## quartz (SiO2) in P3221, silver substitutional on silicon (Ag_Si), charge 0, spin 1/2, about C2 symmetry, nucleus: Ag with 4 O at 1.89 to 2.05 Å, part of the defect, 2.05 Å from the atom with the most spin
r²SCAN on HSE06 geometries results
remark: transition-metal guests' couplings missed their lab check; HSE06, which gave the structure, may spread the hole too far; the orbital term is left out, and may be large
silver-107 anisotropic hyperfine interaction parameter b (with A∥ = a + 2b): 20.1 MHz